Crystal & Symmetry & Case & Theory & Mass fraction released as Cs in the first step [%] \\
\hline
PtCs$_{6}$SeI$_{2}$ & #99 & species: Cs, start: crystal & r2SCAN+rVV10 & 13.4 \\